According to HSE06 on r2SCAN geometries, an H atom (neighbours Zn at 1.61 Å (which has 4 O), Zn at 1.62 Å (3 O); nearest O at 2.58 and 2.71 Å) at interstitial H (charge -1; as H on metal; nearest metals Zn at 1.6 Å, Zn at 1.6 Å, Zn at 2.8 Å, Zn at 2.9 Å and Zn at 3.2 Å) in Ga-Zn-O in the amorphous phase (Ga:Zn at. ratio 1:5) (remark: such values missed their lab check, which had only other elements; a learned potential made the glass; usually not the lowest form at this charge; includes a lasting rearrangement of the glass) has a ²H NMR quadrupolar coupling parameter C_Q of 0.097 MHz and an EFG asymmetry parameter η of 0.20.

At the DFT-HSE06 level, N on O's site next to interstitial F in α-quartz SiO2 [P3221] (net spin 1 μB at charge -1 and 0 μB at charge -2) (remark: it has rearranged away from the named sites; the pair isn't bound at some charges) shows a trap level Et − Ev (-/2-) of 4.76 eV and a trap depth Ec − Et (-/2-) of 3.06 eV.

At the r2SCAN+rVV10 level, the reaction GeH3(g) + H* → GeH4(g) (abstraction by a radical) at a surface Ge atom next to Ge on (001)-oriented silicon with a chemisorbed hydrogen adlayer (2×1 reconstruction) (periodic cell with a 2.36 nm² cross section) shows a Δμ⊥ per cell after the step vs. the surface before it (positive outward, any gas product removed) of -0.01 e Å.

At the r2SCAN+rVV10 level, the reaction Hf-O + CH3OH → Hf-OCH3 + H-O of one molecule with one Hf-O bond in vitreous HfSiO4 (one typical site with d(Hf–O) = 2.19 Å, CN(attacked Hf) = 7 O, CN(leaving O) = 1 Si + 2 Hf, angles at O = 87° and 136° to this bond) (remark: a learned potential made the glass; other bonds change too; the attacked bond doesn't fully break) shows a zero-point energy (ZPE) contribution to the transition state energy, referenced to the isolated molecule and the empty glass of -0.01 eV and a ZPVE contribution to the reaction energy ΔEr (w.r.t. the gas-phase reactant and guest-free glass) of 0.09 eV.

According to LAK on r2SCAN geometries, a Ga atom (bonded to 4 O; 2.89 Å from the defect) at an O vacancy with one H 2.3 Å away (charge -1; as H on metal; the missing O was bonded to 2 In and 1 Ga; the metals nearest to the vacant site are Ga at 1.4 Å, In at 1.8 Å, In at 2.2 Å, Ga at 3.3 Å and Zn at 3.5 Å) in a-InGaZnO4 model prepared by cooling at 3 K/ps (remark: such values missed their lab check; a learned potential made the glass; metals trap two of the electrons, and in HSE06 such forms are almost never as stable as charge +1) has a gallium-71 quadrupolar coupling C_Q of 12.1 MHz.

At the r2SCAN+rVV10//rev-vdW-DF2 level, the Ta(CH3)3(NH2)Cl2 adsorbate on an ε-TaN(10-11) slab with N termination (remark: the same calculation in rev-vdW-DF2 missed its lab check; a bond is so stretched that an adsorbate may be little more than its pieces; a pose with a barely broken bond is lower; some starts fell apart, so it may be short-lived) shows an energy of formation from Ta(s), CH4(g), HCl(g), NH3(g) and H2(g) of -3.27 eV.

According to scalar-relativistic PBE0, an isolated system of one neutral rhenium atom and one neutral iridium atom (head-on impact, CM-frame energies, lowest electronic state obtained) (remark: not checked against measurements) has a minimum interatomic separation R_min in a collision at 300 eV of 0.995 Å, a minimum interatomic separation R_min in a collision at 1000 eV of 0.768 Å and a minimum interatomic separation R_min in a collision at 3000 eV of 0.583 Å.

At the r2SCAN+rVV10 level, a single Al adatom on bare WC(0001), ending in W (remark: this method missed its lab check on barriers) shows a hopping diffusion barrier E_hop along the lowest-barrier direction of 0.083 eV.

At the LAK on r2SCAN geometries level, an O atom (bonded to 4 In; 2.74 Å from the defect) at interstitial H (charge +1; as a hydroxyl; nearest metals Zn at 2.5 Å, Zn at 2.5 Å, In at 2.7 Å, In at 2.7 Å and In at 2.8 Å) in In-Zn-O in the amorphous phase (In:Zn at. ratio 5:1) (remark: such values missed their lab check; a learned potential made the glass) shows a ¹⁷O quadrupolar coupling constant C_Q of -1.15 MHz.

At the DFT-r2SCAN level, O_i in cubic platinum dialuminide (PtAl2) [Fm-3m, #225] (H2O/H2 atmosphere at 1 bar per gas, in the absence of compound formation) (remark: not checked against measurements; the lowest interstitial has a host atom off its site, which may take a high barrier to reach; in the undisturbed crystal it would dissolve less, bind to vacancies more strongly and perhaps move faster; beyond the dilute limit, so only a formal value) shows a log₁₀ solubility of O (O/host atomic ratio) at 100 °C of -0.1, a log₁₀ solubility of O (O/host atomic ratio) at 400 °C of -0.3 and a log₁₀ solubility of O (O/host atomic ratio) at 800 °C of -0.2.

At the DFT-r2SCAN level, Au_Si in 3C-silicon carbide [F-43m, #216] (spin magnetic moments of 1 and 2 μB in charge states +2 and +1, respectively) (remark: one charge would lose its carrier to a band; such energies were too low in their lab check) shows a vertical transition energy for radiative electron capture, initial charge state +2 of 1.62 eV and a vertical hole photoionization energy of the defect in charge state +2 of 0.10 eV.

According to r2SCAN with a full core hole, the O atom (of those within 4 Å) whose 1s level changes most at an O vacancy (charge 0) in Ga-Zn-O in the amorphous phase (Ga:Zn at. ratio 1:2) (remark: such values missed their lab check; a learned potential made the glass; some sites include a lasting rearrangement of the glass) has a mean O K-edge XAS centroid shift over 28 sites, relative to the same atom in the defect-free structure of 0.00 eV, an O K-edge absorption centroid shift relative to the same atom without the defect, minimum over 28 sites of -0.34 eV, a shift in the center of gravity of the O K-edge absorption spectrum relative to the same atom in the defect-free structure, highest value among 28 sites of 0.45 eV, a site-to-site variation in the centroid shift of the oxygen K-edge absorption spectrum (1σ, 28 sites) of 0.17 eV, a change in centroid energy of an atom's O K-edge absorption on introducing the defect, averaged over the 6 sites with a first coordination shell of 2 Ga and 1 Zn of -0.03 eV and a change in centroid energy of an atom's O K-edge absorption on introducing the defect, averaged over the 5 sites with a first coordination shell of 1 Ga and 2 Zn of 0.15 eV.

At the PBE0-D3(BJ)/SMD//B3LYP-D4 level, the aqueous oxidation of the Si-Si bond of Si(SiH3)F2-SiH3 (a cluster model of silicon) by HO2⁻ (1 further explicit water, etchant at 1 mol/L, multistep oxidation) (remark: this method missed its lab check; with so few waters the barrier may be far off) shows a free energy of activation ΔG_act (25 °C, max. rise from reactants or any prior minimum) of 26.1 kJ mol⁻¹ and a decadic logarithm of the Eyring–Polanyi rate per bond in s⁻¹ at 25 °C with etchant at 1 mol dm⁻³ of 8.2.

According to harmonic transition-state theory on RPBE//rev-vdW-DF2, the surface reaction SiH3Cl(ad) → SiH2Cl(ad) + H(ad) on the Si termination of C54-TiSi2(111) in the presence of 8.8 preadsorbed Br atoms per nm² (simulation cell of 1.36 nm² in the surface plane) (remark: the layer has a lower arrangement that the search missed; the barrier may be too high, as the path starts above the reactants' lowest state; the surface itself rearranges; counts from the reactant's rearranged layer; the top may be too high, as its layer is in a higher form than the reactant's; the search may have missed a lower arrangement of the layer; may include a further rebuilding of the surface; the layer is metastable) has a common logarithm of the reaction probability per surface collision from the gas phase at 300 °C, layer blocking not included of -29.4.

According to DFT-r2SCAN, an In atom (neighbours O at 2.10, 2.16, 2.17 and 2.36 Å; H at 1.85 Å; nearest metal Zn at 2.96 Å; 1.85 Å from the defect) at an O vacancy with one H 3.6 Å away (charge -1; as H on metal; the missing O was bonded to 3 In and 1 Zn; the metals nearest to the vacant site are In at 1.7 Å, In at 2.0 Å, In at 2.3 Å, In at 3.5 Å and In at 3.9 Å) in amorphous indium gallium zinc oxide with an atomic ratio of In:Ga:Zn = 10:1:1 (remark: not checked against measurements; a learned potential made the glass; it may ionize in a larger cell; metals trap two of the electrons, and in HSE06 such forms are almost never as stable as charge +1; without the cell's charged background, about 0.2 eV higher per unit of positive charge; with the core hole its sign may differ) has an initial-state In 1s core-level binding energy shift relative to the In average in the defect-free film of 0.40 eV and a change in the atom's initial-state In 1s binding energy on introducing the defect of 0.47 eV.

At the r2SCAN+rVV10//rev-vdW-DF2 level, the reaction ScCp2Cl* → Sc(cyclo[CCHCHCHCH])CpCl* + H* on Al/Sc-terminated Al3Sc(111) precovered with 10.3 H per nm² (simulation cell of 2.03 nm² in the surface plane) (remark: the same calculation in rev-vdW-DF2 missed its lab check on clean surfaces' barriers; any barrier to entering the layer is left out) shows a transition-state energy referenced to the vapour-phase reactant of 0.13 eV.

According to DFT-HSE06, the Ge_Zr-Si_Zr complex in monoclinic zirconia [P2_1/c, #14] (charge -1, spin 1/2, about C1 symmetry, nucleus: Zr with 7 O at 2.05 to 2.27 Å, 3.64 Å from the atom with the most spin) (remark: this charge is never the stable one) has a quadrupolar coupling constant of ⁹¹Zr of -20.3 MHz, an EFG asymmetry parameter η of 0.56, a spin density integrated over the atom's Voronoi cell of 0.009 electrons, a Ns↑ − Ns↓ in the atom's PAW sphere of 0.002 electrons, a l = 1 component of the spin population in the atom's PAW sphere of 0.001 electrons and an atomic d spin population ρd (PAW sphere) of 0.007 electrons.

According to RPA@PBEsol//r2SCAN+rVV10, a cluster of 6 Sn atoms on a WS2 monolayer (without surface reaction) (remark: the flat form isn't level; not checked against measurements; its convergence wasn't tested) has a flat-lying to heaped or upright conversion energy of -1.20 eV.

According to DFT-r2SCAN, a Ga atom (bonded to 5 O; to 4 O without the defect; 2.66 Å from the defect) at interstitial H (charge -1; as a hydroxyl; nearest metals Ga at 2.5 Å, Ga at 2.7 Å, In at 2.7 Å, In at 2.7 Å and Zn at 2.8 Å) in amorphous indium gallium zinc oxide with an atomic ratio of In:Ga:Zn = 1:4:1 (remark: not checked against measurements; a learned potential made the glass; metals trap two of the electrons, and in HSE06 such forms are almost never as stable as charge +1; includes a lasting rearrangement of the glass; without the cell's charged background, about 0.2 eV higher per unit of positive charge; with the core hole its sign may differ) has an initial-state Ga 1s core-level binding energy shift relative to the Ga average in the defect-free film of -0.14 eV and a change in the atom's initial-state Ga 1s binding energy on introducing the defect of -0.31 eV.

According to r2SCAN + T-matrix and Boltzmann transport, Na_i in B1 magnesium oxide (q = +1, no scattering by free electrons or holes) (remark: this method missed its lab check on dopants that give free carriers; the defect's scattering is probably a little low; may not be converged in the phonon mesh) has a concentration of defects at which the phonon thermal conductivity at 300 K falls by 10% of 1.3e+19 per cm³ and a concentration of defects at which the phonon thermal conductivity at 300 K falls by 50% of 2.2e+20 per cm³.

At the DFT-r2SCAN level, an In atom (bonded to 6 O; 3.69 Å from the defect) at interstitial H (charge +1; as a hydroxyl; nearest metals Zn at 2.4 Å, In at 2.5 Å, Zn at 2.7 Å, In at 2.7 Å and Ga at 3.0 Å) in amorphous In-Ga-Zn oxide (In:Ga:Zn = 2:1:3) (remark: such values missed their lab check, which had only other elements; a learned potential made the glass; includes a lasting rearrangement of the glass) shows a ¹¹⁵In NQCC (C_Q) of 214 MHz and an EFG asymmetry parameter η of 0.33.

At the PBEsol on HSE06 geometries level, C on O's site next to interstitial H in HfO2 [Pca21] (charge 0, spin 1/2, on the O site with 3 Hf at a mean 2.10 Å, about C1 symmetry, nucleus: C with 1 H at 1.10 Å and 3 Hf at 2.14 to 2.29 Å, part of the defect and with the most spin) (remark: this charge is never the stable one; the electron may be partly the host's own) shows a ¹³C Fermi contact term a of 37.4 MHz, an anisotropic ¹³C HFC A_aniso (A∥ = A_iso + 2A_aniso) of 56.6 MHz and a spin density integrated over the atom's Voronoi cell of 0.598 electrons.

At the HSE06 at r2SCAN's lattice level, the Ca_Ga-F_i complex in wurtzite gallium nitride (q = -1, point group C1) shows a shortest F–Ga bond length at the defect of 2.011 Å.

According to r2SCAN+rVV10, an O atom (bonded to Ru, and to In of the surface; one of 2 alike) of intact adsorbed RuO4 on bare InP(110) (coverage 0.68 per nm²) (remark: partly dissociated, with a bond stretched by over 18%; at best metastable, as a reacted form is lower) has an interatomic distance between bonded O and Ru atoms of 1.74 Å, an adsorbate–surface O–In bond length of 2.23 Å and a perpendicular height above the outermost heavy atom of the adsorbate-free substrate of 1.6 Å.